{"compound": "Al2 Ho1 Ni1 (1 0 0)", "space_group": "Cmcm", "system": "terminated by Al2 Ho1 Ni1 over Al2 Ho1 Ni1", "method": "DFT (r2SCAN)", "work function [eV]": 4.21}
{"compound": "Al5 Co2 (0001)", "space_group": "P6_3/mmc", "system": "terminated by 3 Al over Co4Al3", "method": "DFT (r2SCAN)", "work function [eV]": 3.81}
{"compound": "Nb3 Ni1 Se6 (0001)", "space_group": "P6_322", "system": "terminated by Ni over 3 Se", "method": "DFT (r2SCAN)", "work function [eV]": 4.14}
{"compound": "ordered SrIn0.5Al1.5 (0 0 1)", "space_group": "Cm", "system": "terminated by Sr over In", "method": "DFT (r2SCAN)", "work function [eV]": 2.89}
{"compound": "In1 Ru2 Y6 (1 0 1)", "space_group": "Immm", "system": "terminated by a half-occupied layer of In over Ru", "method": "DFT (r2SCAN)", "work function [eV]": 3.67}
{"compound": "Y2 Zn2 Zr3 (01-12)", "space_group": "R3m", "system": "terminated by Y over Y and Zr", "method": "DFT (r2SCAN)", "work function [eV]": 2.98}
{"compound": "Fe4 Sc1 Ti1 (1 1 1)", "space_group": "F-43m", "system": "terminated by Fe over Ti", "method": "DFT (r2SCAN)", "work function [eV]": 3.63}
{"compound": "B2 ScPt (1 1 1)", "space_group": "Pm-3m", "system": "terminated by a half-occupied layer of Sc over Pt", "method": "DFT (r2SCAN)", "work function [eV]": 3.18}
{"compound": "Ba3 In1 O1 (1 1 1)", "space_group": "Pm-3m", "system": "terminated by O over Ba3In", "method": "r2SCAN+rVV10", "work function [eV]": 2.55}
{"compound": "Au1 Fe2 Mn1 N1 (1 0 1)", "space_group": "P4/mmm", "system": "terminated by a half-occupied layer of MnFe over FeAuN", "method": "DFT (r2SCAN)", "work function [eV]": 3.64}
{"compound": "Mn3 P4 Ru3 Zn1 (0001)", "space_group": "P-6m2", "system": "terminated by Zn (out of Mn3ZnP) over Ru3P3", "method": "DFT (r2SCAN)", "work function [eV]": 4.25}
{"compound": "Co1 Mn1 (1 1 0)", "space_group": "Pm-3m", "system": "terminated by Co1 Mn1 over Co1 Mn1", "method": "DFT (r2SCAN)", "work function [eV]": 4.35}
{"compound": "Al1 Ga3 Sr3 (0 0 1)", "space_group": "C2/m", "system": "terminated by SrGa over SrGa, SrGa and SrGa", "method": "DFT (r2SCAN)", "work function [eV]": 2.88}
{"compound": "As1 Se1 Ti1 (0 1 0)", "space_group": "Immm", "system": "terminated by a half-occupied layer of As over TiSe", "method": "DFT (r2SCAN)", "work function [eV]": 5.11}
{"compound": "Ca1 Cu5 (10-11)", "space_group": "P6/mmm", "system": "terminated by a half-occupied layer of Cu over CaCu2", "method": "DFT (r2SCAN)", "work function [eV]": 3.48}
{"compound": "Ga1 Hf1 Ni1 (10-10)", "space_group": "P-62m", "system": "terminated by a half-occupied layer of Ga1 Hf1 Ni1 over Ga", "method": "DFT (r2SCAN)", "work function [eV]": 4.26}
{"compound": "LaAg8Al4", "space_group": "I4/mmm", "system": "(100) surface, ending in half a plane of Ag over LaAg4", "method": "DFT (r2SCAN)", "work function [eV]": 3.70}
{"compound": "In3 Ir1 Pt1 Ti3 (11-20)", "space_group": "P-6", "system": "terminated by 2 In over In", "method": "DFT (r2SCAN)", "work function [eV]": 4.31}
{"compound": "Au1 Mg2 Pt1 Sr1 (0 0 1)", "space_group": "I4mm", "system": "terminated by Au over 2 Mg", "method": "DFT (r2SCAN)", "work function [eV]": 4.08}
{"compound": "L21 Ir2MnGa (1 0 0)", "system": "terminated by 2 Ir over MnGa", "method": "DFT (r2SCAN)", "work function [eV]": 4.90}
{"compound": "gadolinium ditelluride (0 0 1)", "space_group": "P4/nmm", "system": "terminated by Te over Gd", "method": "r2SCAN+rVV10", "work function [eV]": 4.94}
{"compound": "Co13 La6 Sn1 (0 0 1)", "space_group": "I4/mcm", "system": "terminated by a half-occupied layer of Sn over 2 La", "method": "DFT (r2SCAN)", "work function [eV]": 3.76}
{"compound": "D022 VPt3 (0 0 1)", "system": "terminated by a half-occupied layer of Pt over VPt", "method": "DFT (r2SCAN)", "work function [eV]": 4.87}
{"compound": "As1 Cu1 Ge1 S1 (10-11)", "space_group": "R3m", "system": "terminated by a half-occupied layer of Cu over S", "method": "DFT (r2SCAN)", "work function [eV]": 4.95}